Computed values

compound  space group  system  functional  remark  result
GeSi7C2  R3m  neutral C interstitial, 30-atom cell  r²SCAN  -  maximum host-atom displacement Δr$_{max}$ 1.332 Å
Nb$_3$V$_2$N$_5$  P$\bar{6}$m2, hexagonal  neutral niobium vacancy ($\mathrm{Vac_{Nb}}$) (site 1 of 2), periodic cell with 40 atoms  GGA-PBEsol  -  DOS near E$_F$ (about ±0.4 eV) 0.281 states/eV per atom
Ga4NP2As  Cm  (010) surface, 3.7 Å film  r2SCAN+D4  doubtful: it includes the strain energy of another functional's geometry  surface energy per unit area 0.69 J m-2
B2 NiAl  Pm$\bar{3}$m, cubic  substitutional tungsten impurity at the nickel site ($\mathrm{W_{Ni}}$), 1/16 substitution  optB88-vdW  -  DOS near E$_F$ (about ±0.4 eV) 0.468 states/eV per atom
ordered In$_{0.375}$Ga$_{0.625}$N  Pm, monoclinic  neutral nitrogen vacancy ($\mathrm{V_{N}}$) (site 6 of 8), periodic cell with 32 atoms  HSE  -  computed largest E$_g$ near the Fermi energy 2.123 eV; computed gap between the highest occupied and lowest unoccupied levels 0.000 eV
Y$_8$GeP$_3$Te$_4$  R$\bar{3}$m, rhombohedral  neutral yttrium vacancy ($\mathrm{V_{Y}}$) (next to 1 Ge, 2 P and 3 Te), periodic cell with 32 atoms  GGA-PBEsol  -  DOS near E$_F$ (about ±0.4 eV) 0.284 states/eV per atom
Sc$_3$RhAl$_3$Si$_2$(10$\bar{1}$0)  P$\bar{6}$2m, hexagonal  5.7 Å slab  GGA-PBEsol  -  surface energy per unit area 1.70 J m-2
Ag$_2$Al(100)  P4/nmm, tetragonal  4.3 Å slab  PET-OMat-S (machine-learned potential)  -  surface energy per unit area 0.92 J m-2